Calculated properties

Crystal	Case	Method	Remark	Shortest lattice parameter of the pseudocubic cell [Å]	Intermediate edge length of the pseudocubic cell [Å]	Longest pseudocubic lattice constant [Å]
antipolar orthorhombic (Pbca) HfO2 with Si on 18.8% of the cation sites	stress-free, one quasi-random Hf26Si6O64 cell	r2SCAN	not checked against measurements	4.963	5.060	5.148